First-principles data

According to DFT (PBEsol), Pb2SSe (100) (P4/nmm) (6.4 Å film) has a mean nearest-neighbour distance of 2.692 angstrom, a slab thickness between the outermost nuclei of 4.168 angstrom and a shortest interatomic contact of 2.513 angstrom.
At the r²SCAN+D3(BJ) level, an isolated sheet of AgP2BiSe6 (R-3) (2 layers) shows a mean nearest-neighbour distance of 2.327 angstrom, a vertical height h between the lowest and highest atoms of 10.30 angstrom and an average interlayer spacing of 6.736 angstrom.
Experimentally, CuI (marshite, F-43m) has a density of 5.71 g/cm³ (X-ray density). At the PBE+D3(BJ) level, copper iodide (P3m1) shows a unit cell dimension a of 4.091 angstrom, a cell parameter along the c axis of 21.34 angstrom, a theoretical density of 6.136 g/cm^3, a mean nearest-neighbour distance of 2.606 angstrom and an average interlayer spacing of 7.113 angstrom.
At the LAK level, a neutral Al vacancy (site 2 of 3) in ZrAl3 (C2/m) (32-atom cell) shows a density of states N(E) averaged over approximately EF ± 0.4 eV of 0.284 states/eV per atom.